{"formula": "subsurface interstitial N under the Al-terminated Al3Ti(110) surface", "case": "1.4 N atoms/nm², most stable site 2.15 to 5 Å deep", "xc": "rev-vdW-DF2", "remark": "this method missed its lab check on pure metals", "energy change on absorbing one nitrogen atom from NH₃ gas, leaving 3/2 H₂ in the gas phase (negative if energy is released) [eV]": -0.26, "energy with respect to surface-adsorbed N [eV]": 0.28}
{"formula": "interstitial sulfur in the subsurface region of stepped Ru(101̄5)", "case": "S areal density 1.0 nm⁻², energetically preferred site between 2.15 and 4.3 Å deep", "xc": "BEEF-vdW on rescaled rev-vdW-DF2 geometries", "remark": "the same calculation in rev-vdW-DF2 missed its lab check on pure metals; a host atom moved far off its site; metastable, as a structure with a displaced host atom lies over 1 eV lower", "reaction energy for H₂S(g) → S(absorbed) + H₂(g) (negative if exothermic) [eV]": 3.58, "energy with respect to surface-adsorbed S [eV]": 6.17}
{"formula": "interstitial nitrogen impurity just beneath the (100) face of tungsten", "case": "1.2 N/nm², most stable site at depth ≤ 2.15 Å", "xc": "BEEF-vdW on rescaled rev-vdW-DF2 geometries", "remark": "the same calculation in rev-vdW-DF2 missed its lab check on pure metals", "energy change on absorbing one nitrogen atom from NH₃ gas, leaving 3/2 H₂ in the gas phase (negative if energy is released) [eV]": 1.50, "energy with respect to surface-adsorbed N [eV]": 2.61}
{"formula": "subsurface interstitial H under the Rh(111) surface", "case": "1.8 H atoms/nm², most stable site 2.15 to 4.3 Å deep", "xc": "rev-vdW-DF2", "hydrogen absorption energy E_abs referenced to gas-phase 1/2 H₂ (negative values are exothermic) [eV]": 0.35}
{"formula": "subsurface B_i beneath Ni/Si-terminated NiSi(010)", "case": "b<a<c axes, B at 1.7 atoms per nm², lowest-energy site in the 0–2.15 Å depth range", "xc": "RPBE on rescaled rev-vdW-DF2 geometries", "remark": "the same calculation in rev-vdW-DF2 missed its lab check on pure metals; a host atom moved far off its site; metastable, as a structure with a displaced host atom lies over 1 eV lower", "energy change on absorbing one boron atom from BH₃ gas, leaving 3/2 H₂ in the gas phase (negative if energy is released) [eV]": 0.54, "energy with respect to surface-adsorbed B [eV]": 0.78}
{"formula": "subsurface S_i at the Si-terminated MnP-type RhSi(011) surface", "case": "b<a<c axes, S at 1.3 atoms per nm², lowest-energy site in the 0–2.15 Å depth range", "xc": "rev-vdW-DF2", "remark": "this method missed its lab check on pure metals; metastable, as a structure with a displaced host atom lies over 1 eV lower", "reaction energy for H₂S(g) → S(absorbed) + H₂(g) (negative if exothermic) [eV]": 2.63, "energy with respect to surface-adsorbed S [eV]": 3.68}
{"formula": "interstitial S beneath the Ni-terminated (100) surface of δ-Ni₂Si", "case": "b < a < c setting, S coverage 1.9 nm⁻², lowest-energy site 2.15–4.3 Å deep", "xc": "r²SCAN+rVV10 on rescaled rev-vdW-DF2 geometries", "remark": "the same calculation in rev-vdW-DF2 missed its lab check on pure metals; the clean slab may be magnetic; a host atom moved far off its site; metastable, as a structure with a displaced host atom lies over 1 eV lower", "reaction energy for H₂S(g) → S(absorbed) + H₂(g) (negative if exothermic) [eV]": 4.35}
{"formula": "subsurface N interstitial at the Al-terminated Al₃Ta(110) surface", "case": "N areal density 1.4 nm⁻², energetically preferred site between 2.15 and 5 Å deep", "xc": "rev-vdW-DF2", "remark": "this method missed its lab check on pure metals", "energy change on absorbing one nitrogen atom from NH₃ gas, leaving 3/2 H₂ in the gas phase (negative if energy is released) [eV]": 1.10, "energy with respect to surface-adsorbed N [eV]": 1.13}
{"formula": "subsurface F interstitial at the Al-terminated NiAl(100) surface", "case": "F areal density 1.5 nm⁻², energetically preferred site between 2.15 and 4.3 Å deep", "xc": "r²SCAN+rVV10 on rescaled rev-vdW-DF2 geometries", "remark": "the same calculation in rev-vdW-DF2 missed its lab check on pure metals; the clean slab may be magnetic", "solution energy E_sol of F relative to HF(g) − ½ H₂(g) (E_sol < 0 exothermic) [eV]": 2.88}